DFT results

Crystal & Symmetry & Method & Result \\
\hline
Cu2MgO2 & P4_12_12 & r²SCAN & heat of formation -1.41 eV atom⁻¹ \\
La3Ni4Ge4 & Immm & r²SCAN & heat of formation -0.74 eV atom⁻¹ \\
Nb2Se & C2/m & r²SCAN & calculated energy gap 0.00 eV \\
CsHfO2F & Pmma & HSE06 & calculated energy gap 5.23 eV \\